DFT results

CaIr2Rh2Y [Imm2, no. 44]
functional: r²SCAN
V/N: 18 Å3/atom

I2O6RbTl [Pm, no. 6]
functional: BLYP
orientationally averaged effective hole mass (harmonic average): 0.986 m0

BaO6SSe [R3, no. 146]
functional: HSE06+D3(BJ)
incompressibility: 9 GPa

BiLaNa2Se4 [P2/m, no. 10]
functional: r²SCAN
density: 5.308 g cm⁻³
mean nearest-neighbour distance: 2.994 Å
unit cell dimension a: 7.407 Å
b: 4.290 Å
unit cell dimension c: 7.415 Å
interaxial angle β in the conventional cell: 109.5 °

Fe2InNb [Fm-3m, no. 225], (110) biaxial strain, ε = +2%
functional: revTPSS
V/N: 14 Å3/atom

AgIn2Zr [P4/mmm, no. 123]
functional: LAK
calculated E_gap: 0.0 eV

Bi3Tl3Se2STe3 [Cm]
functional: LDA
remark: doubtful: the gap is so narrow that the bands may be inverted
orientationally averaged effective hole mass (harmonic average): 0.217 m0

AlBGa3Sb5 [Imm2, no. 44]
functional: r²SCAN
V/N: 27 Å3/atom

AlNNb2 [R-3m, no. 166]
functional: LDA
remark: doubtful: it includes the strain energy of another functional's geometry
formation energy from the elements: -0.9 eV/atom

CaSnP2 [I-42d]
functional: PBEsol
calculated minimum direct band gap: 1.243 eV

AlInK2O4 [P2/m, no. 10]
functional: MACE-MPA-0+D3(BJ) (machine-learned potential)
incompressibility: 109 GPa

D022 tantalum trialuminide, +2% biaxial strain parallel to (001), zero out-of-plane strain
functional: HISS+SOC
remark: without LO-TO splitting
highest optical phonon frequency at Γ: 344 1/cm